Nb6FeRh in Pm-3 / DFT (r2SCAN) / incompressibility: 193 GPa
LaCuSeS in P21/c / DFT (r2SCAN) / bulk/shear modulus ratio: 1.96 / speed of longitudinal sound waves: 4.37 km s⁻¹ / shear sound velocity: 2.41 km s⁻¹ / average elastic wave velocity v_m: 2.68 km s⁻¹ / Debye temperature T_D: 286 K / minimum lattice thermal conductivity: 0.66 W m-1 K-1
KSb2O4(PO4) in C2/c / DFT (r2SCAN) / mean Bader atomic volume of potassium: 21.2 Å3 / mean Bader atomic volume of antimony: 8.9 Å3 / mean Bader atomic volume of phosphorus: 2.7 Å3 / mean Bader atomic volume of oxygen: 15.2 Å3
Sc2Se in Pnma / hybrid DFT (HSE06) / largest absolute integrated magnetization in any Sc atomic sphere: 0.17 μB